First-principles data

formula, case, theory, distance between the closest pair of rhodium and fluorine atoms [Å]
gaseous RhF6⁺, "singlet, in loosely held pieces, cation of: rhodium hexafluoride", ωB97X-D3(BJ), 1.754